Simulation summary

v2-sregTM run on PdRuZr₂ (space group No. 123), (110)-oriented surface, 6.8-Å-thick slab finished: electron work function = 4.06 eV
HSE06 run on Pt₂SrAs₂ (space group No. 14), (010)-oriented surface, 8.9-Å-thick slab (remark: doubtful: it includes the strain energy of another functional's geometry) finished: specific surface energy = 0.66 J m-2
PBEsol run on Zn₅Au₂Ca (space group No. 71) finished: B_0 = 74 GPa
r2SCAN run on RuMoNbC (space group No. 187) finished: volume per atom = 13.3 A^3/atom
r2SCAN run on Pb₆S₂Se₃Te (space group No. 156), neutral Se-on-S antisite (site 1 of 2), calculated in a cell of 36 atoms finished: average nearest-neighbor outward relaxation at the defect site = 0.060 Å, displacement d_max of the most displaced host atom = 0.061 Å
PBEsol run on BiGaNi₂Hf₂ (space group No. 122) finished: formation energy = -0.52 eV per atom
r2SCAN run on SrCaGe (space group P31m), La substituting for Sr, 1 in 9 finished: cell length a = 8.087 Å, lattice constant c = 4.840 Å, average nearest-neighbor distance at the 15-coordinate dopant site = 3.729 Å, atomic volume change ΔΩ/Ω_0 = -0.659 %
PBEsol+D3(BJ) run on K2MgH4 (space group I4/mmm), (001) surface, 20.1 Å film (remark: doubtful) finished: theoretical bandgap = 3.61 eV
PBEsol run on VMnKF₆ (space group No. 149), (112̄0)-oriented surface, 5.5-Å-thick slab finished: largest single-site spin moment (m_max) = 4.051 μ_B
HSE06 run on ZnPt₆W (space group No. 123) finished: density of states within about 0.4 eV of the Fermi energy = 0.373 states/eV per atom
optB88-vdW run on Ba8Bi5Se (space group I-4), neutral Bi vacancy (site 2 of 2), 28-atom cell finished: density of states within about 0.4 eV of the Fermi energy = 0.131 states/eV per atom
PBEsol run on MnLaSiN (space group No. 129) finished: density of states within about 0.4 eV of the Fermi energy = 0.464 states/eV per atom, spin polarization near the Fermi level = 24.61 %, largest single-site spin moment (m_max) = 1.508 μ_B
PET-MAD-S 1.6 (machine-learned potential) run on Cu₂AuMg (space group No. 123), neutral missing Au atom, 32-atom supercell, elemental reference states finished: formation energy E_f = 1.67 eV
LDA run on CaSrBa₂ (space group No. 216) (remark: doubtful: it includes the strain energy of another functional's geometry) finished: formation energy = 0.06 eV per atom
HSE06 run on Bi3AsS3 (space group P21/m), (010) surface, 4.1 Å film finished: IP = 5.59 eV
LAK run on Sb₆SeTe₈, neutral missing Te atom (site 2 of 4) in a sheet, calculated in a cell of 30 atoms finished: electron affinity = 4.04 eV
PBEsol run on TaCs₂Br₆ (space group No. 225), (110)-oriented surface, 11.3-Å-thick slab finished: electron work function = 3.82 eV
r²SCAN-L run on W₃V₃N₄ (space group No. 99) finished: density of states within about 0.4 eV of the Fermi energy = 0.502 states/eV per atom
PET-OMAD-S (machine-learned potential) run on BiPt₂Y₂ (space group No. 127) finished: C44 = 44.82 GPa, Poisson's ratio ν_H in the Hill approximation = 0.331, longitudinal acoustic velocity (polycrystalline average) = 3.616 km/s, transverse wave speed c_T in a polycrystalline solid = 1.816 km/s, Debye temperature from elastic constants = 216.3 K
MACE-MPA-0 (machine-learned potential) run on Cu₂CeLiP₂ (space group No. 164), (112̄0)-oriented surface, 7.9-Å-thick slab finished: specific surface energy = 1.04 J m-2
HSE06 run on CaGeSeO₆ (space group No. 149), (112̄0)-oriented surface, 4.9-Å-thick slab finished: IP = 7.60 eV
r2SCAN run on Fe3O4 (space group Amm2) finished: cell length a = 9.841 Å, cell parameter along the b axis = 2.781 Å, lattice constant c = 9.830 Å
PBEsol+SOC run on SnPb₃S₄ (space group No. 38), neutral Sn-on-S antisite (next to 3 Pb and 2 Sn), calculated in a cell of 24 atoms (remark: doubtful) finished: total spin magnetic moment of the cell = 0.413 μ_B, largest single-site spin moment (m_max) = 0.060 μ_B, maximum on-site orbital magnetic moment (absolute value) = 0.002 μ_B
DSH run on MnHfAs2O8 (space group I-4m2), neutral O vacancy (2-fold site), 36-atom cell (remark: not the ground state) finished: theoretical largest energy gap near the Fermi level = 5.440 eV, theoretical energy separation between the highest filled and lowest empty states = 5.440 eV, total spin magnetic moment of the cell = 15 μ_B, largest single-site spin moment (m_max) = 4.552 μ_B